First-principles data

LaRu2Si2 (I4/mmm), Ni substituting for Si, 1 in 10 / TPSS / near-Fermi-level density of states (DOS, window half-width ≈ 0.4 eV): 0.600 states/eV per atom
CdZnTe2 (#156), (11-20) slab, 8.8 Å film / DFT-HSE06 / IP: 5.87 eV
MnFeNi (#156), (11-20) slab, 4.9 Å film / vdW-DF-C09 (remark: doubtful) / near-Fermi-level density of states (DOS, window half-width ≈ 0.2 eV): 1.723 states/eV per atom
Mg2AsI (#156), Te-on-I substitution (Te_I), under -0.75% of biaxial strain in the (0001) plane (on the ordered crystal's own axes), 25% Te / DFT-PBEsol / a: 4.390 Å / cell parameter along the c axis: 7.438 Å / average distance from the dopant site to its 3 nearest neighbors: 2.767 Å / atomic volume change ΔΩ/Ω0: 0.332 %
wurtzite AlAs (P63mc), (10-10) surface, 14.0 Å film / HSE03 / theoretical lowest direct band-gap energy E_dir: 2.162 eV; vs experiment: bulk AlAs (F-43m): smallest direct gap = 3.0 eV (300 K)
Li4HfZrO6 (#5) / MACE-MPA-0 (machine-learned potential) / ΔEf: -2.89 eV/atom
Hf2CuZnSi4 (#115) / DFT-PBE / near-Fermi-level density of states (DOS, window half-width ≈ 0.4 eV): 0.170 states/eV per atom
Mg4CdHgZn2S8 (#8) / DFT-PBEsol / average distance from Cd to its 4 nearest neighbors: 2.510 Å / average distance from Hg to its 4 nearest neighbors: 2.532 Å
SnGe2Si2 (#8), P-on-Si substitution (P_Si) (site 3 of 4), 1 in 12 / PET-OMat-S (machine-learned potential) / energy of substitution: 0.25 eV
rhombohedral BiAlO3 (R3c) / DFT-PBE / a: 5.424 Å / cell parameter along the c axis: 13.48 Å / ρ: 8.237 g/cm3 / average nearest-neighbor distance: 1.982 Å / minimum interatomic distance: 1.895 Å; vs experiment: a = 5.375, c = 13.393 Å (trigonal), density = 8.201 g/cm³ (perovskite, from unit-cell volume)
GaAl2NAs2 (Imm2), (100) surface, 5.7 Å film / DFT-PBE / average nearest-neighbor distance: 2.085 Å / film thickness t from the outermost nuclear positions: 4.473 Å / minimum interatomic distance: 1.809 Å
Ta2WPtSi4 (#6) / revPBE / near-Fermi-level density of states (DOS, window half-width ≈ 0.4 eV): 0.548 states/eV per atom
CrCS (#31), (100) slab, 7.2 Å film / DFT-PBEsol (remark: doubtful: the cell's symmetry or starting geometry may have kept it from a lower structure) / near-Fermi-level density of states (DOS, window half-width ≈ 0.2 eV): 0.491 states/eV per atom
Sn5GeN8 (#6) / DFT-PBEsol / ρ: 5.907 g/cm3 / average nearest-neighbor distance: 1.979 Å / a: 8.564 Å / lattice constant b: 3.371 Å / cell parameter along the c axis: 8.682 Å / β (conventional cell): 119.2 deg
YSc2N3 (P-3m1) / DFT (LDA) / near-Fermi-level density of states (DOS, window half-width ≈ 0.4 eV): 0.045 states/eV per atom
MgPbO3 (R3c), (11-20) surface, 5.4 Å film / DFT (LDA) / E_vac − E_CBM: 6.38 eV